Simulation summary

r2SCAN predicts that Ca2Mn2C3 in C2/m (remark: metallic, and in good metals electrons carry most of the heat) has a bulk-to-shear modulus ratio of 2.00, a longitudinal sound velocity vL of 6.44 km s⁻¹, a transverse wave speed cT of 3.53 km s⁻¹, a mean sound speed of 3.93 km s⁻¹, a ΘD of 495 K and a lower limit of lattice thermal conductivity of 1.3 W/(m·K). r2SCAN+rVV10 gives C8H12Br4Se in P-1 an electron density-of-states effective mass of 3.0 m0, an effective density of states in the conduction band at 300 K of 1.3e+20 cm⁻³, an energy of the next conduction band above the lowest one of 0.04 eV, a hole effective mass mp* of 11 m0, a density of states effective mass of holes of 7.9 m0 and a hole effective density of states (Nv) at 300 K of 5.6e+20 cm⁻³. r2SCAN predicts that Ga4In3Mg2 in P-1 has a reflectivity for light of wavelength 450 nm of 82 %, a reflectivity for light of wavelength 550 nm of 82 %, a reflectivity for light of wavelength 633 nm of 81 % and a reflectivity for light of wavelength 650 nm of 81 %. r2SCAN+rVV10 predicts that Cl6PaPb in P-31c has an electron effective mass of 5.00 m0. r2SCAN predicts that CaMg2Ni2 in I4/mmm has a volume-normalised absorption cross-section of a small spherical particle in water over 400–700 nm of 16 μm²/μm³ and a volume-normalised absorption cross-section of a small spherical particle in water over 700–1350 nm of 4.6 μm²/μm³. r2SCAN+rVV10 gives AcAsS3 in Pna21 a volume of 24.6 Å^3/atom. r2SCAN+U predicts that Co3FeO8 in Cc has an electron m* at 13° relative to the a–b plane normal of 3.3 m0, an effective mass of electrons at an angle of 13° to the crystallographic a axis of 5.0 m0 and an effective mass of electrons along the crystallographic b axis of 9.2 m0. r2SCAN predicts that Au4La3Zn4 in Immm has a hyperbolic bandwidth of 0.00 eV and an average interband contribution to Im(ε) in the 800–2500 nm range of 45. r2SCAN+rVV10 predicts that Rb3Ce3GeS8 in R-3m has a mean Rb Bader volume of 28.6 Å³, a mean Ce Bader volume of 19.2 Å³, a mean Ge Bader volume of 17.5 Å³ and a mean S Bader volume of 33.3 Å³. r2SCAN predicts that Au2Mg6Pd in P-3m1 has a minimum Mg–Pd interatomic distance of 2.60 angstrom and a minimum Mg–Au interatomic distance of 2.74 angstrom. r2SCAN predicts that AgCrO4 in Cmcm has a formation energy of -1.22 eV per atom. r2SCAN predicts that Ag2La2Pd15 in R-3m has an unscreened Drude plasma frequency ħω_p of 3.14 eV, an energy of the lowest plasmon mode of 8.31 eV, a −Re(ε)/Im(ε) at a wavelength of 633 nm of 0.16, an αs (opaque sample) of 38 %, a T_lum (film thickness 10 nm) of 25 % and a hyperbolic bandwidth of 0.00 eV. HSE06 predicts that O6Rh2Sr in P-31m has a computed smallest valence-to-conduction band separation at the same k-point of 1.13 eV. r2SCAN predicts that Y2RuSn2 in C2/m has an Y 4d partial density of states at the Fermi level per eV per Y atom of 0.50, a Ru 4d partial density of states at the Fermi level per eV per Ru atom of 0.69, a Sn 5s partial density of states at the Fermi level per eV per Sn atom of 0.019 and a Sn 5p partial density of states at the Fermi level per eV per Sn atom of 0.22. r2SCAN+U gives Ba2O6TbW in C2/m an absolute local spin moment on W with SOC included and 4f moments omitted of 0.38 μ_B. r2SCAN predicts that Co2La3Sn3 in C2/m has an electric field gradient Vzz at Co of 7.98 ×10²¹ V/m², a ηQ(Co) of 0.02, an abs(CQ) for Co of 81.1 MHz and a max. NQR freq. (Co) of 17.4 MHz. r2SCAN shifted to the HSE06 gap predicts that B2CaO6Pb2 in C2/m has a direct optical absorption onset E_onset at 1 μm⁻¹ of 3.71 eV, a computed absorption onset relative to the band gap of 0.35 eV, a direct optical absorption onset E_onset at 10 μm⁻¹ of 4.25 eV, a direct contribution to the absorption coefficient at 589 nm of 0.00 per μm and an ideal PCE at 0.5 μm absorber thickness (direct transitions only) of 0.5 %. r2SCAN+U gives MgMn2O12V4 in C2 a bulk modulus of 83 GPa. r2SCAN+rVV10 predicts that Li2ThSnBr8 in P-1 has a mean Bader charge on lithium atoms of 0.90 e, a mean Bader charge on thorium atoms of 2.45 e, a mean Bader charge on tin atoms of 1.22 e and a mean Bader charge on bromine atoms of -0.68 e. r2SCAN gives NbW5 in Cmmm a computed band gap with SOC of 0.00 eV. r2SCAN gives Au2Cu3Zn2 in C2/m (remark: metallic, and in good metals electrons carry most of the heat) a bulk-to-shear modulus ratio of 4.25, a longitudinal sound velocity vL of 3.86 km s⁻¹, a transverse wave speed cT of 1.63 km s⁻¹, a mean sound speed of 1.85 km s⁻¹, a ΘD of 228 K and a lower limit of lattice thermal conductivity of 0.68 W/(m·K). r2SCAN gives Ca2CuSi3Zn4 in P-4m2 a reflectance dip wavelength of 680 nm and a reflectivity at the dip of 39 %. r2SCAN predicts that Au2InSc2 in P4/mbm has a bulk modulus of 105 GPa. r2SCAN predicts that Ba3CuPtO6 in C2/c has a computed smallest valence-to-conduction band separation at the same k-point of 1.39 eV and a computed band gap with SOC of 1.28 eV.